formula & symmetry & method & reflectance (450 nm) [%] & reflectance (550 nm) [%] & reflectance (633 nm) [%] & reflectance (650 nm) [%] \\
\hline
SnBiSb & #156 & r²SCAN+rVV10 & 93 & 93 & 93 & 93 \\
Ti$_{2}$Co$_{2}$Pd & #127 & r²SCAN & 58 & 54 & 56 & 57 \\
NbVCo & #74 & r²SCAN & 59 & 62 & 61 & 61 \\
PtSbSe & #198 & r²SCAN & 46 & 45 & 39 & 38 \\
Zr$_{2}$Pd$_{4}$Au$_{3}$ & #12 & r²SCAN & 49 & 52 & 50 & 50 \\
Sc$_{4}$Ni$_{2}$Rh & #166 & r²SCAN & 40 & 44 & 48 & 50 \\
LaCuGa$_{11}$ & #12 & r²SCAN & 79 & 80 & 81 & 81 \\
La$_{2}$PdPt$_{4}$Sb$_{3}$ & #115 & r²SCAN & 41 & 49 & 48 & 48 \\
Sc8P3NSe3 & R-3m & r²SCAN & 31 & 26 & 29 & 29 \\
HfCoGa$_{2}$ & #107 & r²SCAN & 51 & 50 & 51 & 51 \\
Sc$_{5}$HfP$_{6}$ & #12 & r²SCAN & 40 & 42 & 40 & 39 \\
RhPdZnAl & #99 & r²SCAN & 44 & 50 & 53 & 53 \\
Cs$_{2}$Au$_{2}$Tl & #15 & r²SCAN & 41 & 45 & 40 & 39 \\
CaLa$_{5}$Au$_{6}$ & #71 & r²SCAN & 43 & 67 & 61 & 59 \\
La$_{2}$Ag$_{15}$In$_{2}$ & #166 & r²SCAN & 55 & 66 & 72 & 73 \\
CrNi$_{2}$Pt & #119 & r²SCAN & 64 & 62 & 62 & 62 \\
La$_{3}$YCu$_{2}$ & #26 & r²SCAN & 57 & 64 & 63 & 63 \\
Y2Rh3IrGa4 & P-4m2 & r²SCAN & 56 & 53 & 54 & 56 \\
La3GdO & Pm-3m & r²SCAN+rVV10 & 63 & 64 & 67 & 67 \\
Y$_{2}$Pt$_{9}$Bi & #123 & r²SCAN & 61 & 54 & 54 & 54 \\
NiAuSi$_{2}$ & #164 & r²SCAN & 45 & 56 & 62 & 62 \\
Ba$_{2}$Pd$_{6}$SbTe & #12 & r²SCAN & 47 & 48 & 48 & 48 \\
AgTi$_{3}$S$_{6}$ & #163 & r²SCAN & 26 & 35 & 32 & 34 \\
HfNbTe$_{4}$ & #164 & r²SCAN+rVV10 & 29 & 32 & 45 & 48 \\
Cu$_{2}$Ge & #129 & r²SCAN & 54 & 59 & 73 & 76 \\
SrNiAgGe & P4/nmm & r²SCAN & 42 & 54 & 59 & 59 \\
CaMg$_{3}$Au & #11 & r²SCAN & 71 & 73 & 74 & 74 \\
Sc$_{6}$IrP$_{2}$ & #189 & r²SCAN & 33 & 39 & 52 & 54 \\
Cs3Ca4F12 & Im-3m & r²SCAN & 3 & 3 & 3 & 3 \\
SrSc$_{4}$S$_{6}$ & #63 & r²SCAN & 23 & 14 & 10 & 10 \\
Ca6CuAg5 & Cmmm & r²SCAN & 47 & 67 & 69 & 67 \\
La2NiSb4 & P-4m2 & r²SCAN+rVV10 & 36 & 36 & 51 & 54 \\